{"compound": "MnMo6Te6", "space_group": "C2/m", "system": "neutral native Mo interstitial, 26 atoms per supercell", "method": "r²SCAN", "remark": "not the ground state; doubtful", "DOS within ~0.4 eV of EF [states/eV per atom]": 0.322, "spin polarization near EF [%]": 19.17, "total spin moment ms of the cell [μB]": 5.875, "largest on-site spin moment [μB]": 4.107}
{"compound": "Zr2O", "space_group": "P-31m", "system": "neutral O-site vacancy (site 2 of 2), 27 atoms per supercell", "method": "BEEF-vdW", "remark": "doubtful: the average over energy may be far from the value at the Fermi level itself, and can even change the other way", "DOS within ~0.4 eV of EF [states/eV per atom]": 0.549}
{"compound": "AgPtY2", "space_group": "P4/mmm", "system": "neutral antisite Y on the Pt sublattice, 32 atoms per supercell", "method": "r²SCAN", "DOS within ~0.4 eV of EF [states/eV per atom]": 0.655}
{"compound": "YTaN2", "space_group": "P63/mmc", "system": "Lu substituting for Y, 1 in 8", "method": "GGA-PBEsol", "DOS within ~0.4 eV of EF [states/eV per atom]": 0.052}
{"compound": "GaMg2Ca3", "space_group": "C2/m", "system": "substitutional Al on the Ga site, 1/6 substitution", "method": "GGA-PBEsol", "DOS within ~0.4 eV of EF [states/eV per atom]": 0.709}
{"compound": "L21 AlCo2Ti", "system": "substitutional Y on the Ti site, 1/8 substitution", "method": "rev-vdW-DF2", "DOS within ~0.4 eV of EF [states/eV per atom]": 0.600, "spin polarization near EF [%]": 35.17, "total spin moment ms of the cell [μB]": 6.809, "largest on-site spin moment [μB]": 0.522}
{"compound": "HgLiRbF6", "space_group": "P312", "method": "MS-B86bl", "DOS within ~0.4 eV of EF [states/eV per atom]": 0.607}
{"compound": "Au7AgGa2Sb2", "space_group": "I4/mmm", "system": "neutral Sb vacancy, 24-atom cell", "method": "HSE", "DOS within ~0.4 eV of EF [states/eV per atom]": 0.314}